First-principles data

Within optB88-vdW//r²SCAN+rVV10, the reaction O-H* + Mo(cht)(CO)3 → O-Mo(CO)3(cht·H)* (Mo(cht)(CO)3 = tricarbonyl(cycloheptatriene)molybdenum) at a full inhibitor layer of (dimethylamino)trimethylsilane (bound by SiMe3(NMe2) + H* → SiC3H9* + C2H7N; 2.8 per nm²) on amorphous SiO<sub>2</sub> with 4.1 OH per 100 Å² of surface (A = 1.45 nm² per cell) (remark: not checked against measurements; from a constrained structure, not a true saddle; one patch of a glass that a learned potential made; the slab has a lower form; the true top may be higher) is found to have a transition-state level, with the zero of energy at the separated reactants of 1.53 eV, a reaction barrier from the adsorbed state of 2.36 eV and a change in transition-state energy on inhibition, inhibited minus uninhibited, most favourable site on each surface of 1.79 eV. Within r²SCAN with semicore states, an O atom (bonded to 2 In, 1 Ga and 1 Zn at 1.83 to 2.23 Å) in amorphous InGaZnO<sub>4</sub> quenched at 270 K/ps (quenched structure 6, no defects) (remark: such values missed their lab check; a learned potential made the glass; the sign means little, as η is near 1) is found to have a NQCC C_Q for ¹⁷O of 3.00 MHz. Within HSE06 on r²SCAN+rVV10 geometries, wurtzite-type AlN with indium substituted on 33.3% of the cation sites ((0001) film with ε<sub>xx</sub> = ε<sub>yy</sub> = +3% in the film plane, one Al<sub>32</sub>In<sub>16</sub>N<sub>48</sub> SQS supercell, all dipoles reversed together via the layered hexagonal structure) is found to have a theoretical bandgap (at the transition state) of 2.8 eV. Within r2SCAN meta-GGA, B4-type GaN with 41.7% of its cation sites occupied by Sc, columnar dopant ordering along the c axis (no applied stress, Ga<sub>28</sub>Sc<sub>20</sub>N<sub>48</sub> supercell, polarization reversed uniformly by way of the layered hexagonal phase) is found to have a half the switched polarization along c of 110.6 μC/cm2. An O atom (bonded to 2 Ga and 1 Zn at 1.81 to 2.03 Å) in amorphous In-Ga-Zn oxide (In:Ga:Zn = 1:3:6) (defect-free, quenched sample 4) was studied in HSE06 on r²SCAN geometries (remark: such values missed their lab check; a learned potential made the glass), where its NQCC C_Q for ¹⁷O equals 5.91 MHz. A F–F defect pair (F<sub>i</sub>–F<sub>i</sub>) in cubic indium oxide (charge -1, spin 1/2, about C1 symmetry, nucleus: F with 2 In at 2.12 to 2.16 Å and 1 O at 2.31 Å, part of the defect, 2.31 Å from the atom with the most spin) was studied in PBEsol on HSE06 geometries, where its Voronoi spin population of the atom equals 0.081 electrons. the gas-phase dissociation Ge(O)H⁺ (rearranged) → GeO⁺ + H was studied in ωB97M-V//ωB97X-D3(BJ) (remark: not checked against measurements), where its ΔE of dissociation at 0 K equals 5.89 eV. Within r²SCAN+rVV10, the reaction 1/2 O2(g) → O(surface) on Ge(100) slab with O surface coverage of 0.8 atoms per square nanometre, built from the bare p(2×2) surface with buckled dimers (surface area of 1.28 nm² per cell) (remark: this method missed its lab check on metals; a rebuilt layer, which a real surface needn't reach) is found to have a cumulative average reaction energy up to this coverage, starting from zero of -2.50 eV. A vacancy–Ti defect pair (V<sub>C</sub>–Ti<sub>Si</sub>) in 4H-silicon carbide (4H polytype, charge -1, spin 1/2, on the hexagonal site of C and the quasi-cubic site of Si, about Cs symmetry, nucleus: C with 4 Si at 1.88 to 1.90 Å, 6.33 Å from the atom with the most spin, mean of 2 alike) was studied in HSE06 hybrid DFT, where its smallest-magnitude principal value of the ¹³C hyperfine tensor equals 5.59 MHz, its principal ¹³C hyperfine coupling constant of intermediate magnitude equals 5.65 MHz, its principal ¹³C hyperfine coupling constant of largest magnitude equals 8.18 MHz and its core-polarization correction to the ¹³C Fermi-contact hyperfine coupling equals -0.71 MHz. Within rev-vdW-DF2, CHOH on the Si-terminated C49-TiSi<sub>2</sub>(021) surface (a < c < b) is found to have a q<sub>Bader</sub>(ads) of -1.11 e, a ΔΦ<sub>ads</sub> at an area of 1.36 nm² per adsorbate of -0.19 eV and an upper end of the adsorbate's harmonic vibrational spectrum of 3388 cm-1. rutile TiO2 with 1 Hf for Ti in 8 formula units ((101) film clamped to the lattice of RuO2, space group P-1, the ideal rutile cell's axes, single domain at 0 K and fixed strain) was studied in r²SCAN+rVV10 with PBEsol's Born charges and ε∞ (remark: this method missed its lab check; a very soft mode makes the permittivity uncertain normal to the film; for one orientation of the dopants; undoped rutile TiO2 comes out much too soft), where its orientationally averaged static dielectric constant equals 235, its static out-of-plane permittivity equals 392, its static relative permittivity along the a axis equals 260, its zero-frequency dielectric constant for E ∥ b equals 164 and its static dielectric tensor component ε<sub>cc</sub> equals 281. The reaction Ru(EtCp)2 → Ru(EtCp)* + EtCp* (Ru(EtCp)2 = bis(ethylcyclopentadienyl)ruthenium) on H-terminated Ru(0001) with one H atom in every fcc hollow (A = 1.01 nm² per cell) was studied in rev-vdW-DF2//r²SCAN+rVV10 (remark: not checked against measurements), where its ΔE<sub>rxn</sub> (separated reactants → adsorbed products) equals 0.06 eV. gaseous BaCp2 was studied in PBE0-D3(BJ), where its closest Ba-C separation between the central atom and its ligands equals 2.908 Å, its longest Ba-C bond length, centre to ligand equals 2.955 Å, its IAO atomic charge at the Ba center equals 1.93 e and its net atomic charge of the central barium atom by Bader partitioning equals 1.46 e. Within HSE06 hybrid DFT, B incorporated on the Hf sublattice in baddeleyite-type hafnium oxide (charge 0, spin 1/2, about C1 symmetry, nucleus: B with 3 O at 1.37 to 1.40 Å and 1 Hf at 2.54 Å, part of the defect, 3.39 Å from the atom with the most spin) (remark: in a test radical the isotropic part was over 25% off the all-electron value) is found to have a smallest-magnitude principal value of the ¹¹B hyperfine tensor of -0.51 MHz, an intermediate-magnitude principal value of the ¹¹B hyperfine tensor of -0.61 MHz, a largest-magnitude principal value of the ¹¹B hyperfine tensor of 1.03 MHz and a core spin-polarisation contribution to the ¹¹B Fermi contact term of 0.03 MHz. an isolated molybdenum adatom on the (110) surface of tungsten subjected to 3% tensile biaxial strain was studied in r²SCAN+rVV10 (remark: this method missed its lab check on metal adatoms), where its atomic adsorption energy with respect to the isolated atom (negative means binding) equals -5.460 eV. Cu/Cu(111), single adatom at an A-type step with alternating Cu and Ta edge atoms was studied in transition-state theory on PBEsol with r²SCAN+rVV10's prefactor (remark: the same calculation in r2SCAN+rVV10 missed its lab check on barriers; the added element's arrangement is assumed; the prefactor is assumed, and may be tenfold off), where its k<sub>ex</sub>,down per path (T = 25 °C) equals 9.2e+10 s⁻¹. Within rev-vdW-DF2, SiH3N(CH3)2 adsorbed on Si-terminated tetragonal MoSi2(112) precovered with 12.1 O per nm² (1.24 nm² cell) (remark: the surface itself rearranges; the layer has a lower arrangement that the search missed; may include a further rebuilding of the surface) is found to have a closest N(ads)–Si(surf) contact of 2.01 Å, a C–N bond length in the adsorbate of 1.51 Å, a N–Si bond length in the adsorbate of 1.84 Å and a maximum Si–H bond distance in the adsorbate of 1.49 Å. the Σ77 (8-23)[11-2] symmetric tilt grain boundary in diamond-cubic Si was studied in r2SCAN meta-GGA, where its shortest Si–Si interatomic distance equals 2.28 Å. Within rev-vdW-DF2, a stack of α-In2Se3 (fourfold side down), α-In2Se3 (fourfold side down) and α-In2Se3 (fourfold side up) (bottom to top) in AbBcA BcCaB CbAaC stacking (sites lettered from the bottom, anions in capitals) (remark: not checked against measurements; rough, as the gap is nearly or fully closed) is found to have a layer-layer binding energy per vdW interface of 17.40 meV/Å², a dipole potential step (upper vacuum relative to lower vacuum) of -653.6 mV and a P_2D (out of plane, positive upward) of -5.787 pC/m. Mn incorporated on the Cd sublattice in ordered Mg<sub>0.75</sub>Cd<sub>0.25</sub>Te in P-43m, cubic (ordered alloy) was studied in HSE06 hybrid DFT (remark: this method missed its lab check), where its only stable charge state equals 0.00 e. The reaction B-O + HF → B-F + H-O of one molecule with one B-O bond in borophosphosilicate glass with three B and two P to 14 Si (modelled as Si28B6P4O75) (at one 1.35 Å bond picked for a low product, with the attacked B bonded to 3 O, and the leaving O to 1 B and 1 Si at an angle of 134° to the bond) was studied in transition-state theory on r²SCAN+rVV10 (remark: not checked against measurements; the glass is a bond-switching model; the attacked bond doesn't fully break; no tunnelling or back reaction), where its log10 of the frequency factor in s⁻¹ at 25 °C, zero-point term included equals 13.6, its log10 of the rate constant in s⁻¹ from the pre-reaction complex at 400 °C equals 4.2, its common logarithm of the rate per bond in s⁻¹ at sorption equilibrium with 1 bar of gas at 400 °C equals 0.8, its log10 of the frequency factor in s⁻¹ at 400 °C, zero-point term included equals 12.7, its log10 of the rate constant in s⁻¹ from the pre-reaction complex at 900 °C equals 7.5 and its common logarithm of the rate per bond in s⁻¹ at sorption equilibrium with 1 bar of gas at 900 °C equals 2.9. Within r²SCAN ΔSCF, a Zn atom (neighbours O at 1.91, 1.99, 2.06 and 2.18 Å; nearest metal Zn at 2.67 Å; 2.04 Å from the defect) at an O vacancy (charge +2; the missing O was bonded to 1 In, 2 Ga and 1 Zn; nearest metals Zn at 2.0 Å, In at 2.1 Å, Ga at 2.2 Å, Ga at 2.3 Å and In at 3.7 Å) in a-InGaZnO (In:Ga:Zn = 3:1:2) (remark: not checked against measurements; a learned potential made the glass; includes a lasting rearrangement of the glass; without the cell's charged background, about 0.2 eV higher per unit of positive charge) is found to have a Zn 2p XPS binding energy shift vs. the mean over Zn atoms in the defect-free film of 0.39 eV. Within LAK, MgNi3B2 in P6422 (r2SCAN structure) is found to have a ballistic conductance per unit area across the (0001) plane of 0.222 ×10¹⁵ S/m², a ballistic conductance per unit area across the (10-10) plane of 0.139 ×10¹⁵ S/m², a ballistic conductance per unit area across the (11-20) plane of 0.142 ×10¹⁵ S/m² and a ballistic conductance per unit area across the (10-11) plane of 0.169 ×10¹⁵ S/m². Within HSE06 (partly with r²SCAN force constants) + T-matrix and Boltzmann transport, C incorporated on the Al sublattice in zinc-blende aluminum arsenide (charge state -1, free-carrier scattering neglected, defect concentration 1 × 10²⁰ cm⁻³) (remark: the same calculation in r2SCAN missed its lab check on dopants that give free carriers; from a small supercell, whose images affect the defect strongly; the force constants are rough) is found to have a phonon thermal conductivity at 300 K with the defect's mass mismatch but unchanged force constants of 91.2 W/m·K. polar orthorhombic (Pca21) HfO2 with Y on 6.25% of the cation sites and compensating vacancies on 1.56% of the O sites ((111) film at 0% biaxial strain, one quasi-random Hf30Y2O63 cell) was studied in DFT-LDA (remark: not checked against measurements), where its unit-cell edge length a equals 5.189 Å, its b-axis lattice constant equals 4.994 Å and its lattice constant c equals 5.033 Å. the gas-phase dissociation TaMeCl → TaCl + CH3 was studied in B2GP-PLYP-D3(BJ)//ωB97X-D3(BJ) (remark: not checked against measurements; includes a large, rough spin-orbit shift; a ground state's spin is unsure; spin-contaminated), where its energy required to break the bond at T = 0 K equals 3.01 eV. wurtzite-type Al<sub>0.67</sub>Sc<sub>0.33</sub>N with indium substituted on 4.17% of the cation sites (zero stress, one Al<sub>30</sub>Sc<sub>16</sub>In<sub>2</sub>N<sub>48</sub> special quasirandom structure (SQS)) was studied in r2SCAN meta-GGA (remark: the same calculation in r2SCAN+rVV10 missed its lab check), where its ε<sub>∞</sub>,⊥ equals 5.03 and its ion-clamped dielectric constant parallel to c equals 5.29. Within optB88-vdW//rev-vdW-DF2, the elementary step CH<sub>3</sub>N* + * → CH<sub>2</sub>N* + H* on RuAl(100) with Al termination (remark: the same calculation in rev-vdW-DF2 missed its lab check) is found to have an activation energy (E<sub>a</sub>) relative to the adsorbed reactant state of 0.51 eV. gaseous SiH(OH) (name: hydrido(hydroxo)silicon) was studied in B2GP-PLYP-D3(BJ)//ωB97X-D3(BJ) (remark: not checked against measurements), where its ionisation energy (vertical) equals 8.97 eV, its AIE equals 8.59 eV, its E(neutral) − E(anion) with both at the neutral equilibrium geometry equals 0.14 eV, its adiabatic electron affinity EA_ad equals 0.28 eV and its VDE of the anion equals 0.35 eV. the gas-phase dissociation AlH2(NMe2)⁻ → AlH(NMe2) + H⁻ was studied in ωB97M-V//ωB97X-D3(BJ) (remark: not checked against measurements; the ion is at best metastable), where its ΔE of dissociation at 0 K equals 2.83 eV. electron-attachment-induced CF<sub>3</sub> loss from gas-phase C<sub>3</sub>F<sub>6</sub> giving C<sub>2</sub>F<sub>3</sub>⁻ (parent molecule: hexafluoropropene) was studied in CCSD(T)//ωB97X-D3(BJ) (remark: not checked against measurements), where its thermochemical onset at 0 K equals 2.34 eV. Ce-doped t-Hf<sub>0.5</sub>Zr<sub>0.5</sub>O<sub>2</sub> (P42/nmc, 6.25% Ce on cation sites) (lattice-matched to the polar phase's (001) plane under -3% biaxial strain, own minimum-energy orientation, cation disorder from a single Hf<sub>15</sub>Zr<sub>15</sub>Ce<sub>2</sub>O<sub>64</sub> SQS) was studied in GGA-PBEsol (remark: not checked against measurements), where its shortest pseudocubic lattice parameter equals 4.909 Å, its intermediate pseudocubic lattice parameter equals 5.103 Å and its longest pseudocubic axis equals 5.235 Å.